{"formula": "the reaction Hf(N(CH3)2)3(Cp)* → Hf(N(CH3)2)3* + (Cp)* on Hf/N-terminated HfN(100)", "xc": "r2SCAN+rVV10//rev-vdW-DF2", "remark": "this method puts whole depositions too far uphill", "ΔE of reaction with adsorbates at infinite separation [eV]": -1.03}
{"formula": "amorphous oxide of In and Zn in the atomic ratio 2:1", "case": "O atom (bonded to 2 In and 1 Zn at 1.94 to 2.31 Å), defect-free quenched configuration #3", "xc": "HSE06 on r2SCAN geometries", "remark": "such values missed their lab check; a learned potential made the glass", "¹⁷O C_Q [MHz]": 5.17}
{"formula": "MgCp2 adsorbed on a free monolayer of WS2", "case": "coverage 0.72 per nm², intact", "xc": "RPBE-D3//r2SCAN+rVV10", "remark": "not checked against measurements", "E_ads (negative for stable adsorption) [eV]": -0.50}
{"formula": "electron-impact ion-pair formation from gas-phase La(C(CH3)3)Cl2, e⁻ + La(C(CH3)3)Cl2 → LaCl2⁻ + (CH3)3C⁺ + e⁻", "xc": "CCSD(T)//ωB97X-D3(BJ)", "remark": "not checked against measurements", "thermochemical reaction threshold ΔE(0 K) [eV]": 7.94}
{"formula": "clean α-Al2O3(0001)", "case": "intact adsorbed BMe3, adsorbed at a surface density of 0.73 × 10¹⁴ per cm²", "xc": "r2SCAN on r2SCAN+rVV10 geometries", "adsorbate-induced VL shift vs. the surface before adsorption [eV]": -0.18}
{"formula": "a-InGaZnO (In:Ga:Zn = 5:1:6)", "case": "Zn atom (neighbours O at 1.94, 2.00 and 2.01 Å; H at 1.66 Å; nearest metal Zn at 2.95 Å; 1.66 Å from the defect) at interstitial H (charge -1; as H on metal; nearest metals Zn at 1.7 Å, Zn at 1.8 Å, Zn at 2.9 Å, Zn at 2.9 Å and In at 3.1 Å)", "xc": "r2SCAN ΔSCF", "remark": "not checked against measurements; a learned potential made the glass; usually not the lowest form at this charge; without the cell's charged background, about 0.2 eV higher per unit of positive charge", "zinc 2p core-level binding energy minus its mean value in the film without defects [eV]": -0.03}
{"formula": "a-InGaZnO (In:Ga:Zn = 1:1:4)", "case": "O atom (neighbours Zn at 1.98 Å (which has 5 O), Zn at 2.02 Å (4 O), Zn at 2.06 Å (4 O), In at 2.08 Å (3 O); 4.28 Å from the defect) at an O vacancy holding one H (charge 0; as H on metal; the missing O was bonded to 1 In and 2 Zn; nearest metals Zn at 1.6 Å, In at 2.1 Å, In at 2.5 Å, Ga at 3.0 Å and Zn at 3.0 Å)", "xc": "r²SCAN", "remark": "a learned potential made the glass; this form is never the stable one in HSE06", "atomic s spin population ρs in the PAW sphere [electrons]": 0.005, "p-electron spin moment of the atom within its PAW sphere [electrons]": 0.065}
{"formula": "Ge", "case": "C_Ge–N_Ge center, total magnetization (μB): 1 for q = -2, 0 for q = -3", "xc": "HISS", "remark": "it has rearranged away from the named sites; one charge is never the lowest (negative U); from an extrapolated curve; such barriers missed their lab check, and real ones can be far lower", "Eb,p (classical, CC diagram, q = -3 before capture) [eV]": 1.21}
{"formula": "monoclinic ZrO2", "case": "Y_Zr–Y_Zr center, charge -1, spin 1/2, about C1 symmetry, nucleus: O with 2 Zr at 2.00 to 2.14 Å and 1 Y at 2.18 Å, 2.87 Å from the atom with the most spin", "xc": "DD-PBE0 on HSE06 geometries", "remark": "this charge is never the stable one", "¹⁷O Fermi contact term [MHz]": -6.77, "¹⁷O anisotropic HFCC A_aniso (A∥ = A_iso + 2A_aniso) [MHz]": -6.41, "¹⁷O CQ [MHz]": -1.15, "integrated spin magnetization in the atom's Voronoi volume [electrons]": 0.036}
{"formula": "the gas-phase protolysis MoO(NH2)Cl3 + NH3 → MoO(NH2)2Cl2 + HCl", "xc": "PW6B95-D3(BJ)//ωB97X-D3(BJ)", "remark": "the same calculation in ωB97M-V missed its lab check on transition metals' reaction enthalpies", "ΔHr(T = 298 K) [kJ/mol]": 19.6}
{"formula": "bilayer of a-Al2O3 on top of a-InGaZn4O7", "case": "Zn atom (bonded to 4 O at 1.94 to 2.14 Å; 2.8 Å from the defect's centre; 0.4 Å into the amorphous InGaZn4O7 from the interface) at an O vacancy with added F (charge +1; 1.0 Å into the amorphous InGaZn4O7 from the interface) in a stack", "xc": "HSE", "remark": "one small model of the interface; includes a wider rearrangement of the stack", "ground-state intrinsic atomic orbital (IAO) charge on the zinc atom [e]": 1.51}
{"formula": "tungsten (110) after deposition of 14.2 F per nm² onto the bare surface", "case": "one impact of a neutral 25 eV Ar atom, along the normal, aimed 0.1 Å from the highest W atom, closest distance of the line 1.27 Å to F 1.6 Å above the top and 1.48 Å to F 1.6 Å above the top, with the slab at 0 K, depths taken from the host's highest atom, positive beneath, negative above", "xc": "r2SCAN molecular dynamics", "remark": "one trajectory, not a mean", "nearest-neighbor distance of the projectile at t = 1.2 fs [angstrom]": 3.23, "nearest-neighbor distance of the projectile at t = 7.1 fs [angstrom]": 2.65, "nearest-neighbor distance of the projectile at t = 13 fs [angstrom]": 2.12, "nearest-neighbor distance of the projectile at t = 20.4 fs [angstrom]": 1.75, "nearest-neighbor distance of the projectile at t = 31.1 fs [angstrom]": 1.91, "nearest-neighbor distance of the projectile at t = 35.6 fs [angstrom]": 1.83}
{"formula": "Fe in place of Ti paired with a vacancy of O at the 180° domain wall on (100) in tetragonal BaTiO3", "case": "with a and b clamped to SrTiO3, charge +1, defect at (0.5, 0.5, 0.5) and (0, 0.5, 0.5) of the non-polar parent's cell, one defect per 65 Å² of wall, wall moving held flat", "xc": "PBEsol on r2SCAN+rVV10 geometries", "remark": "not checked against measurements", "domain-wall motion barrier without the defect, for the same wall area [eV]": 0.335}
{"formula": "perovskite-type KNbO3", "case": "(110) film, 0% epitaxial strain, R3m phase, pseudocubic a ≤ b, monodomain, at constant strain and T = 0 K", "xc": "LDA", "remark": "the same calculation in r2SCAN+rVV10 missed its lab check; the cell is polar, so this may be a frozen ferroelectric's response; one mode may be slightly unstable", "mean zero-frequency dielectric permittivity ε(0)": 74.0, "out-of-plane static dielectric constant": 61.2, "static dielectric constant ε0 in the a direction": 73.7, "b-axis static dielectric constant": 73.7, "c-axis static dielectric constant": 74.6}
{"formula": "h-BN-like GaN with 33.3% Gd substitution on the cation sublattice, layers constrained to be planar", "case": "lattice-matched in plane to wurtzite (0001), biaxially strained by 0%, one SQS supercell (Ga32Gd16N48)", "xc": "LDA", "remark": "not checked against measurements", "a-axis length [angstrom]": 3.373, "unit-cell parameter c [angstrom]": 5.230}
{"formula": "Nb", "sg": "Im-3m", "case": "B migration by the interstitial mechanism, under 1 bar each of B2H6 and H2, as if the solution stayed dilute and no compound formed", "xc": "r2SCAN + harmonic transition-state theory", "remark": "this method missed its lab check on diffusivities; beyond the dilute limit, so only a formal value", "log10 permeability in atoms/(m·s) at 100 °C": 18.2, "log10 permeability in atoms/(m·s) at 400 °C": 22.4, "log10 permeability in atoms/(m·s) at 800 °C": 24.6}